Calculated properties

monoclinic (P21/c) Hf0.75Zr0.25O2 with Y on 12.5% of the cation sites and compensating vacancies on 3.12% of the O sites, stress-free, one quasi-random Hf21Zr7Y4O62 cell
functional: GGA-PBEsol
remark: not checked against measurements
mean electronic dielectric constant: 4.88

gaseous Ru(CH3O)2F3
functional: ωB97M-V//ωB97X-D3(BJ)
remark: a ground state's spin is unsure
energy of the quartet relative to the doublet: 5.0 kJ/mol

amorphous In-Ga oxide (In:Ga = 1:5), O atom (bonded to 3 Ga; 2.81 Å from the defect) at an O vacancy with one H 2.8 Å away (charge -1; as H on metal; the missing O was bonded to 3 Ga; the metals nearest to the vacant site are Ga at 1.5 Å, Ga at 1.7 Å, Ga at 2.2 Å, Ga at 3.2 Å and Ga at 3.3 Å)
functional: r²SCAN
remark: not checked against measurements; a learned potential made the glass; metals trap two of the electrons, and in HSE06 such forms are almost never as stable as charge +1; without the cell's charged background, about 0.2 eV higher per unit of positive charge; with the core hole its sign may differ
initial-state ΔBE(O 1s) vs. the O mean in the defect-free film: -0.47 eV
initial-state O 1s core-level binding energy shift relative to the same atom in the defect-free structure: 0.28 eV

magnesium aluminum oxide spinel, aluminum-site manganese (MnAl)
functional: r2SCAN with HSE06 band edges
remark: less sure for a partly filled d or f shell; the host's gap may be too narrow; this method missed its lab check
(+1/0) charge transition level above the VBM: 3.38 eV
(+1/0) charge transition level below the CBM: 3.81 eV
(0/-1) charge transition level above the VBM: 4.47 eV
(0/-1) charge transition level below the CBM: 2.71 eV

CHF$_{3}$ on Si(111) whose top Si atoms each carry one Cl, 0.87 intact molecules per nm²
functional: HSE06-D3//r2SCAN+rVV10
remark: not checked against measurements
E$_{ad}$ (negative values indicate attraction to the surface): -0.14 eV

Ga/Al(100) (single adatom)
functional: GGA-PBEsol
remark: the same calculation in r2SCAN+rVV10 missed its lab check on metal adatoms
adsorption energy referenced to the isolated gas-phase atom (negative if bound): -3.092 eV

outward hopping of O at the Si termination of IrSi(011), axes b < a < c, the most weakly bound atom of an adsorbed layer of 5.1 O atoms/nm² (4 per cell), with the others left on the surface, from its most stable site 2.15 to 4.3 Å deep to that up to 2.15 Å deep
functional: rev-vdW-DF2
remark: not checked against measurements; the layer reconstructs the surface, and other reconstructions may be lower; a whole plane shifted sideways, so it may depend on the slab's size; metastable, as a structure with another adatom moved lies lower; the saddle leads to a state with a displaced host atom; the saddle leads to a state with another adatom moved; not the effective barrier, as the route passes a lower minimum that would trap the atom
transition-state energy relative to the initial state, excluding zero-point energy: 0.66 eV

bond scission of adsorbed Al(CH$_{2}$CHCH$_{2}$)(CH$_{3}$)$_{2}$ that gives Al(CH$_{2}$CHCH$_{2}$)(CH$_{3}$)* and CH$_{3}$* on the Al-terminated (10$\bar{1}$1) surface of Ni$_{2}$Al$_{3}$
functional: harmonic transition-state theory on RPBE//rev-vdW-DF2
log10 k$_{fwd}$ (s⁻¹) at 200 °C: 7.9
log10 k$_{fwd}$ (s⁻¹) at 300 °C: 8.7
log10 k$_{fwd}$ (s⁻¹) at 400 °C: 9.2
log10(k$_{rev}$/s⁻¹) at 300 °C, per site at unit coverages: 4.4
log10 of the reactive sticking probability at 300 °C: -0.8

MgZn$_{3}$Se$_{4}$ (space group P$\bar{4}$3m), tantalum interstitial (Ta$_{\mathrm{i}}$), alloy with an ordered atomic arrangement
functional: r2SCAN with HSE06 band edges
remark: a lower state may be missing; spin-orbit coupling matters here, and is left out; less sure for a partly filled d or f shell; an unsure finite-size correction; the host's gap may be too narrow
(+3/+2) charge transition level above the VBM: 0.54 eV
(+3/+2) charge transition level below the CBM: 2.10 eV

the reaction Ru(cyclo[C(CH2CH2)CHCHCHCH])(EtCp)* → Ru(EtCp)* + cyclo[C(CH2CH2)CHCHCHCH]* on Al/Ru-terminated RuAl(110)
functional: rev-vdW-DF2
stretched Ru-C bond length in the TS geometry (bond breaking): 2.72 angstrom
imaginary frequency of the transition state (magnitude, rigid slab): 160 cm^-1
net adsorbate charge at the transition state from Bader analysis: -1.29 e
ZPE correction to the forward barrier: -0.01 eV

4H-silicon carbide, complex of antisite silicon on the carbon sublattice and an oxygen interstitial (Si$_{\mathrm{C}}$–O$_{\mathrm{i}}$), cubic-like C lattice site (k), N↑ − N↓ = 0 at charge +2 and 1 at charge +1 (moments in μB), local-minimum but not lowest-energy structure at charge +2
functional: HSE
remark: one charge is never the lowest (negative U); such energies were too low in their lab check
vertical photoluminescence energy for electron capture at charge +2: 0.60 eV
Franck-Condon photoionization energy for electron release from charge +1: 2.98 eV
E$_{em}$^vert (h⁺ capture, initial q = +1): 0.16 eV
vertical optical ionization energy, hole to the valence band, initial charge state +2: 2.54 eV

interstitial H near the GeO$_{2}$/Ge(111) interface, on the a-GeO$_{2}$ side, 2.2 Å from interface 1, bonds to O: 1 at charge +1, 1 at charge -1
functional: r²SCAN
remark: one site in one model; one charge is only metastable; the H stays a proton, with its electrons on the stack's own atoms; the same calculation in HSE06 missed its lab check
ε(+1/0) − E$_{VBM}$, Ge: 0.52 eV

tantalum disilicide (TaSi$_{2}$) (space group P6$_{2}$22), freestanding nanowire (growth direction [0001], diameter 1 nm), 36-atom Ta$_{12}$Si$_{24}$ repeat unit, axial transport at 300 K
functional: r²SCAN
remark: not checked against measurements; partly reconstructed from the ideal cut
ballistic conductance at -0.2 eV relative to the Fermi level: 2.09 G₀
ballistic conductance at -0.1 eV relative to the Fermi level: 2.57 G₀
ballistic conductance at +0.1 eV relative to the Fermi level: 2.00 G₀
ballistic conductance at +0.2 eV relative to the Fermi level: 2.73 G₀

α-cristobalite SiO2(101) with 2.4 OSiMe3 and 2.4 OH per nm², C atom (in a molecule with no bond to the surface; bonded to 3 H and C) of intact adsorbed BuNH2, coverage 0.61 per nm²
functional: PBEsol ΔSCF on r2SCAN+rVV10 geometries
remark: not checked against measurements; one of several forms of this termination
core-level C 1s binding-energy shift (relative to C bonded to 3 H and C in gaseous BuNH2): -0.53 eV

beta-silicon nitride, iron interstitial (Fe$_{\mathrm{i}}$), neutral charge state, spin moment 2 μ$_{B}$, defect density 1×10²⁰ cm⁻³, orientationally averaged
functional: HSE06 (partly with r2SCAN force constants) + T-matrix and Boltzmann transport
remark: the same calculation in r2SCAN missed its lab check; leaves out scattering by the defect's spin or reorientation; may not be converged in the phonon mesh; this method makes the pure crystal's conductivity far too high
phononic thermal conductivity k$_{ph}$ at 200 K: 174 W/(m K)
phononic thermal conductivity k$_{ph}$ at 400 K: 91.4 W/(m K)
phononic thermal conductivity k$_{ph}$ at 600 K: 61.1 W/(m K)

monoclinic ZrO2 (space group P21/c), Mg on Zr's site next to Y on Zr's site, charge -1
functional: r²SCAN
QTAIM charge of a single O atom 1.4 Å away from the defect centre: -1.40 e
QTAIM charge of a single O atom 1.7 Å away from the defect centre: -0.76 e
QTAIM charge of a single O atom 2.5 Å away from the defect centre: -1.32 e
QTAIM charge of a single O atom 2.7 Å away from the defect centre: -1.38 e
average Bader charge of 2 O atoms 2.9 Å from the defect center (lower-valued of 2 types at that distance): -1.37 e
net Bader charge of one oxygen atom located 2.9 Å from the center of the defect, for the higher-valued of 2 kinds of site there: -0.77 e

amorphous oxide of In and Zn in the atomic ratio 5:1, In atom (with a share of the trapped electrons; neighbours O at 2.19, 2.21, 2.22, 2.49 and 2.55 Å; nearest metal In at 2.81 Å; 3.54 Å from the defect) at interstitial H (charge -1; as a hydroxyl; nearest metals Zn at 2.4 Å, In at 2.6 Å, In at 2.9 Å, In at 3.0 Å and In at 3.0 Å)
functional: LAK ΔSCF on r2SCAN geometries
remark: not checked against measurements; a learned potential made the glass; the structure isn't a minimum in HSE06; it may ionize in a larger cell; metals trap two of the electrons, and in HSE06 such forms are almost never as stable as charge +1; includes a lasting rearrangement of the glass; without the cell's charged background, about 0.2 eV higher per unit of positive charge
In 3d chemical shift in binding energy, referenced to the average of all In sites in the defect-free film: -0.29 eV

bare GeO$_{2}$(110) in the rutile structure, ordered monolayer of the amine C12H27N (R-NH2 → RNH2*, R = dodecyl), molecules packed at 2.8 per nm², 1 to a cell
functional: rev-vdW-DF2
remark: this kind of calculation missed its lab check; sensitive to the slab's thickness
d$_{SAM}$ (top uncoated-surface atom to top adsorbate atom, excl. H): 8.2 angstrom

amorphous oxide of Ga and Zn in the atomic ratio 5:1, Ga atom (neighbours O at 1.82, 1.83 and 1.85 Å; H at 1.58 Å; nearest metal Ga at 3.07 Å; 1.58 Å from the defect) at an O vacancy holding one H (charge +1; as H on metal; the missing O was bonded to 3 Ga; nearest metals Ga at 1.9 Å, Ga at 2.0 Å, Ga at 2.1 Å, Ga at 3.0 Å and Ga at 3.5 Å)
functional: r²SCAN
remark: such values missed their lab check; a learned potential made the glass
quadrupole interaction constant C_Q of the ⁷¹Ga nucleus: 8.5 MHz
quadrupolar asymmetry: 0.28

In vacancy near the Al$_{2}$O$_{3}$/As-terminated In$_{0.5}$Ga$_{0.5}$As(001) interface, depth 5.4 Å in In$_{0.5}$Ga$_{0.5}$As from interface 2, the lower (001) In$_{0.5}$Ga$_{0.5}$As face, As-terminated, in contact with Al$_{2}$O$_{3}$, bonded to 4 As
functional: HSE
remark: one site in one model; one charge is only metastable; this method missed its lab check
-1/-3 CTL referenced to the VBM of amorphous Al$_{2}$O$_{3}$: 4.49 eV
conduction band minimum of amorphous Al$_{2}$O$_{3}$ minus the (-1/-3) charge transition level: 0.94 eV
(-2/-3) charge transition level above the VBM of In$_{0.5}$Ga$_{0.5}$As: 0.74 eV
E$_{CBM}$(In$_{0.5}$Ga$_{0.5}$As) − ε(-2/-3): -0.22 eV
-2/-3 CTL referenced to the VBM of amorphous Al$_{2}$O$_{3}$: 4.32 eV
conduction band minimum of amorphous Al$_{2}$O$_{3}$ minus the (-2/-3) charge transition level: 1.12 eV

pristine Cu(111) slab, band of the antisymmetric Mo-O stretch of O bonded to Cu and Mo (one mode per cell) at the reacting site after the step MoO2Cl2 → MoO2Cl* + Cl*, 0.9 nm² supercell
functional: r2SCAN+rVV10
remark: such values missed their lab check in r2SCAN+rVV10; the product may have lower forms
harmonic frequency ω: 840 cm^-1

diamond(001)-2×1, otherwise covered with H, reaction CH3* + H* → CH4(g) (recombinative desorption) at the two atoms of one dimer (C-CH3 and C-H), surface cell area 1.01 nm²
functional: rev-vdW-DF2//r2SCAN+rVV10
remark: not checked against measurements
E$_{rxn}$ to fully separated products: 2.83 eV
energy of reaction to the adsorbed products (desorption not included): 2.70 eV
desorption energy of the gaseous product: 0.13 eV

near-interface V_O, SiO$_{2}$ on the polar faces of Al$_{0.25}$Ga$_{0.75}$N, a-SiO$_{2}$/Al$_{0.25}$Ga$_{0.75}$N(000$\bar{1}$) N-face, interface 2, 1.4 Å into the a-SiO$_{2}$, site bonded to 2 Si
functional: HISS
remark: one site in one model; not converged with the cell's size; the same calculation in HSE06 missed its lab check
(+2/0) charge transition level above the VBM of Al$_{0.25}$Ga$_{0.75}$N: 2.34 eV

niobium monocarbide (NbC) (space group Fm$\bar{3}$m), gold impurity atoms dissolved, element-rich limits at μ$_{i}$ = μ$_{i}$(pure element) or where a vacancy formation energy reaches zero, other compounds neglected
functional: optB86b-vdW on r2SCAN geometries
remark: not checked against measurements; this route is in doubt
activation energy for interstitial diffusion at equilibrium under Nb-rich conditions, referenced to the most stable site: 8.21 eV
activation energy for interstitial diffusion at equilibrium under C-rich conditions, referenced to the most stable site: 8.08 eV

sapphire (aluminum oxide), complex of aluminum-site zirconium and a hydrogen interstitial (Zr$_{\mathrm{Al}}$–H$_{\mathrm{i}}$), charge -2, spin 1, about C3 symmetry, nucleus: Al with 6 O at 1.81 to 1.99 Å, 3.64 Å from the atom with the most spin, mean of 3 alike
functional: DD-PBE0 on HSE06 geometries
remark: the isotropic part lacks core polarization
²⁷Al Fermi contact coupling A$_{iso}$: 9.67 MHz
²⁷Al dipolar hyperfine coupling b (A$_{∥}$ = a$_{iso}$ + 2b): 0.56 MHz

Re (space group P63/mmc), free-standing 0.46 nm diameter [0001] nanowire, 5 atoms per repeat, 300 K, current along the wire
functional: r²SCAN
remark: not checked against measurements; the relaxation wasn't fully converged; magnetic here, unlike the bulk, perhaps spuriously; gapped, so only thermal carriers conduct and the value is very unsure; a lower magnetic state may have been missed
ballistic conductance: 0.129 G₀
G$_{ballistic}$/A: 0.0609 ×10¹⁵ S/m²
ballistic conductance per area normalized to the bulk value: 0.0403
conductivity relative to bulk at the same constant relaxation time: 0.0084

Si3N4 on Si(111), N atom (bonded to 1 H at 1.02 Å and 2 Si at 1.67 to 1.83 Å; 2.8 Å from the defect's centre; 1.1 Å into the amorphous Si3N4 from the interface) at an N vacancy (charge +1; 2.2 Å into the amorphous Si3N4 from the interface) in a stack
functional: HSE06 ΔSCF
remark: atoms' shifts narrowly missed their lab check; one small model of the interface
N 1s core-level shift relative to the same atom in the defect-free structure: 1.23 eV

the reaction Ir(acac)3* → Ir(CH3C(O)CC(CH3)O)(acac)2* + H* on Ir(211) precovered with 1.1 acac per nm², 1.82 nm² cell, acac: acetylacetonate
functional: RPBE//rev-vdW-DF2
transition-state energy relative to that on the clean surface, both referenced to the gas phase: 0.56 eV

Zn$_{4}$SeS$_{3}$ (space group P$\bar{4}$3m), zinc-site rhenium (ReZn), ordered structure, atoms exchanged with the bulk elements
functional: HSE
remark: a hybrid suits this metal reservoir poorly; not checked against measurements
defect formation enthalpy with the Fermi energy at midgap: 4.16 eV
energetically most favorable charge state, Fermi level halfway between VBM and CBM: 1 e
formation energy at the VBM for charge state +3: 1.87 eV
formation energy at the VBM for charge state +2: 1.96 eV
formation energy at the VBM for charge state +1: 2.64 eV
formation energy at the VBM for charge state 0: 4.50 eV

Si dangling bond with two Si and one O back bonds near the Si(001)/SiO$_{2}$ interface, 1.2 Å into the Si from interface 1, total charge 0, reaction: Si• + H2 → Si-H + H
functional: r2SCAN+rVV10
remark: one path at one site in one model; the same calculation in HSE06 missed its lab check
ΔE(∞), reactants and products each at infinite separation: 1.00 eV

fifth transition state in the aqueous oxidation of the Cd-Te bond of Cd(OH)(H2O)2-TeH (a cluster model of CdTe) by H2O2, 3 further explicit waters, etchant at 1 mol/L, multistep oxidation; at this point: H transfer
functional: B3LYP-D4/C-PCM
d(Cd–Te) for the bond to the leaving group: 2.868 angstrom
imag. freq. (abs. value): 850 cm^-1

pristine (111) facet of Au, ordered monolayer of the sulfonic acid C6H6O3S (R-SO3H → RSO3* + ½ H2, R = phenyl), molecules packed at 3.92 per nm², 2 to a cell
functional: BEEF-vdW on rev-vdW-DF2 geometries
remark: not checked against measurements; without the herringbone reconstruction
reaction energy per molecule relative to the uncoated surface and gas-phase molecules (negative = favorable): -0.03 eV
substrate workfunction (WF) before SAM deposition: 5.39 eV